- amorphous InGaZnO4 cooled from the melt at 3 K/ps, O atom (neighbours Ga at 1.82 Å (which has 4 O), Ga at 1.85 Å (3 O), Zn at 2.03 Å (5 O); 3.08 Å from the defect) at an O vacancy (charge +1; the missing O was bonded to 1 In, 1 Ga and 1 Zn; nearest metals Ga at 1.9 Å, In at 2.1 Å, Zn at 2.2 Å, Ga at 3.6 Å and Ga at 3.7 Å): HSE06 on r2SCAN geometries (remark: not checked against measurements; a learned potential made the glass; this form is never the stable one in HSE06) A_iso(¹⁷O) -48.5 MHz, principal value of A(¹⁷O) with the smallest magnitude -38.4 MHz, principal ¹⁷O HFCC (middle in magnitude) -39.2 MHz, ¹⁷O hyperfine coupling A_zz (largest-magnitude principal value) -67.8 MHz